monoclinic Pd7Se2 [P21/c]
functional: r²SCAN
density ρ: 10.54 g cm⁻³
E_hull (compound itself excluded from the hull): 17 meV atom⁻¹
atomization energy per atom: 3.92 eV per atom
Fermi-level density of states: 0.47 per eV per atom

beta-O4TeV
functional: r2SCAN+U
density ρ: 4.95 g cm⁻³
E_hull (compound itself excluded from the hull): 10 meV atom⁻¹

Ca3Ga3SbSi2O14 [P321]
functional: r²SCAN
density ρ: 4.28 g cm⁻³
atomization energy per atom: 5.58 eV per atom

tetragonal AlCdInTe4 [I-4]
functional: r2SCAN+rVV10
density ρ: 5.38 g cm⁻³
E_hull (compound itself excluded from the hull): -4 meV atom⁻¹
atomization energy per atom: 3.03 eV per atom

rhombohedral N6Sc8Si2Zr [R-3]
functional: r²SCAN
density ρ: 3.99 g cm⁻³
atomization energy per atom: 6.10 eV per atom
Fermi-level density of states: 0.335 per eV per atom

Cu2HgSnTe3Se [Cm]
functional: r2SCAN+rVV10
density ρ: 6.66 g cm⁻³
E_hull (compound itself excluded from the hull): 16 meV atom⁻¹
atomization energy per atom: 3.03 eV per atom
Fermi-level density of states: 0.03 per eV per atom

TiCu3 [Pmmn]
functional: r²SCAN
density ρ: 7.82 g cm⁻³
E_hull (compound itself excluded from the hull): 7 meV atom⁻¹
Fermi-level density of states: 0.65 per eV per atom

AgCd2GaS4 [I-42m]
functional: r²SCAN
density ρ: 4.71 g cm⁻³
E_hull (compound itself excluded from the hull): 1 meV atom⁻¹
atomization energy per atom: 3.17 eV per atom
measured: AgCd2GaS4 (orthorhombic): density = 4.7557 g/cm³ (from X-ray cell)

rhombohedral NPr2 [R-3m]
functional: r2SCAN+rVV10
density ρ: 6.56 g cm⁻³
E_hull (compound itself excluded from the hull): 43 meV atom⁻¹
Fermi-level density of states: 0.37 per eV per atom

monoclinic Ga4Se3Te [Cm]
functional: r²SCAN
density ρ: 4.87 g cm⁻³
E_hull (compound itself excluded from the hull): 12 meV atom⁻¹
atomization energy per atom: 3.27 eV per atom

tetragonal Pt2SSe [P-4m2]
functional: r²SCAN
density ρ: 10.34 g cm⁻³
E_hull (compound itself excluded from the hull): 23 meV atom⁻¹
atomization energy per atom: 4.66 eV per atom

triclinic La17O36SbSc6 [P1]
functional: GGA-PBEsol
density ρ: 5.73 g cm⁻³
E_hull (compound itself excluded from the hull): 58 meV atom⁻¹

monoclinic FeO6SrTe [C2]
functional: r2SCAN+U
density ρ: 4.93 g cm⁻³
E_hull (compound itself excluded from the hull): 17 meV atom⁻¹

tetragonal Hg4SSeTe2 [I-42m]
functional: r2SCAN+rVV10
density ρ: 7.85 g cm⁻³
E_hull (compound itself excluded from the hull): 37 meV atom⁻¹
atomization energy per atom: 1.89 eV per atom
Fermi-level density of states: 0.01 per eV per atom

LiV2N3 [Cmcm]
functional: GGA-PBEsol
density ρ: 4.24 g cm⁻³
E_hull (compound itself excluded from the hull): 60 meV atom⁻¹
Fermi-level density of states: 0.51 per eV per atom

PbGaO(BO3) [Pnma]
functional: r²SCAN
density ρ: 6.79 g cm⁻³
E_hull (compound itself excluded from the hull): -26 meV atom⁻¹
atomization energy per atom: 5.41 eV per atom

rhombohedral Li3O8V5 [R-3m]
functional: r²SCAN
density ρ: 4.70 g cm⁻³
E_hull (compound itself excluded from the hull): 11 meV atom⁻¹
atomization energy per atom: 5.67 eV per atom

Sb3TeS6 [P21/m]
functional: r2SCAN+rVV10
density ρ: 4.29 g cm⁻³
E_hull (compound itself excluded from the hull): 102 meV atom⁻¹
atomization energy per atom: 3.07 eV per atom
Fermi-level density of states: 0.05 per eV per atom

rhombohedral Mg18MnO27Zn8 [R-3m]
functional: r²SCAN
density ρ: 4.69 g cm⁻³
E_hull (compound itself excluded from the hull): 35 meV atom⁻¹
atomization energy per atom: 4.77 eV per atom

tetragonal GeLaSi [I41md]
functional: r²SCAN
density ρ: 5.78 g cm⁻³
E_hull (compound itself excluded from the hull): 33 meV atom⁻¹
atomization energy per atom: 4.86 eV per atom
Fermi-level density of states: 0.49 per eV per atom

Nb24Si48C [C222], no spin
functional: r²SCAN
density ρ: 5.67 g cm⁻³
atomization energy per atom: 5.78 eV per atom
Fermi-level density of states: 0.35 per eV per atom

tetragonal Ga5PtTm [P4/mmm]
functional: r²SCAN
density ρ: 9.39 g cm⁻³
E_hull (compound itself excluded from the hull): 16 meV atom⁻¹
Fermi-level density of states: 0.33 per eV per atom

zircon-type CaCrO4
functional: r2SCAN+rVV10
density ρ: 3.22 g cm⁻³
E_hull (compound itself excluded from the hull): -167 meV atom⁻¹
atomization energy per atom: 5.44 eV per atom
measured: density = 3.22 g/cm³ (293 K)

Ca3La2Ag3NbF18 [Pm]
functional: r²SCAN
density ρ: 5.34 g cm⁻³
E_hull (compound itself excluded from the hull): 187 meV atom⁻¹
atomization energy per atom: 5.08 eV per atom

monoclinic Ca4O9P2 [P21]
functional: r²SCAN
density ρ: 3.09 g cm⁻³
E_hull (compound itself excluded from the hull): 0 meV atom⁻¹
atomization energy per atom: 5.86 eV per atom
measured: density = 3.06 g/cm³ (monoclinic)

tetragonal Au2Si2Y [I4/mmm]
functional: r²SCAN
density ρ: 9.75 g cm⁻³
E_hull (compound itself excluded from the hull): 7 meV atom⁻¹
atomization energy per atom: 4.64 eV per atom
Fermi-level density of states: 0.23 per eV per atom

rhombohedral Al4Co3 [R-3m]
functional: r²SCAN
density ρ: 5.32 g cm⁻³
E_hull (compound itself excluded from the hull): 100 meV atom⁻¹
atomization energy per atom: 4.47 eV per atom
Fermi-level density of states: 0.63 per eV per atom

cubic FeRu16Si15 [Fm-3m]
functional: r²SCAN
density ρ: 8.77 g cm⁻³
E_hull (compound itself excluded from the hull): 10 meV atom⁻¹
atomization energy per atom: 6.11 eV per atom
Fermi-level density of states: 0.15 per eV per atom

hexagonal AcSn5 [P6/mmm]
functional: r²SCAN
density ρ: 7.83 g cm⁻³
E_hull (compound itself excluded from the hull): 75 meV atom⁻¹
atomization energy per atom: 3.56 eV per atom
Fermi-level density of states: 0.45 per eV per atom

rhombohedral CaP2Zr [R-3m]
functional: r²SCAN
density ρ: 3.77 g cm⁻³
E_hull (compound itself excluded from the hull): -62 meV atom⁻¹
atomization energy per atom: 5.12 eV per atom
Fermi-level density of states: 0.11 per eV per atom

NiAs-type RhBi [P63/mmc]
functional: r2SCAN+rVV10
density ρ: 12.49 g cm⁻³
E_hull (compound itself excluded from the hull): -27 meV atom⁻¹
atomization energy per atom: 4.39 eV per atom
Fermi-level density of states: 0.57 per eV per atom
measured: density = 12.5 g/cm³ (X-ray)

orthorhombic GaHfRh [Pnma]
functional: r²SCAN
density ρ: 11.65 g cm⁻³
E_hull (compound itself excluded from the hull): 34 meV atom⁻¹
atomization energy per atom: 5.72 eV per atom
Fermi-level density of states: 0.46 per eV per atom